DFT results

crystal & space group & case & method & remark & result \\
\hline
PtIrBa2Se6 & Fm-3m & at p = 6 GPa & HSE06 hybrid DFT & - & average DOS within approximately ±0.2 eV of the Fermi level 0.687 states/eV per atom \\
RuLuSr2O6 & P4/mmm & - & SevenNet-0 (machine-learned potential) & not the ground state & elastic modulus C44 24.28 GPa; VRH Poisson's ratio 0.332; vL (polycrystal) 5.467 km s⁻¹; polycrystalline shear wave velocity 2.741 km s⁻¹; Debye temperature derived from elastic moduli 379.5 K \\